compound & space group & method & ΔHf [eV atom⁻¹] \\
\hline
AuTi5N4 & R-3m & r²SCAN & -1.65 \\
ordered AuIn0.5Al0.5 & P21/m & r²SCAN & -0.31 \\